DFT results

Q: What does r2SCAN meta-GGA give for the calcium-magnesium pair (Ca_Zr–Mg_Zr) in m-ZrO2?
A: The metastable charge-state transition level (-3/-4) referenced to the VBM is 1.13 eV.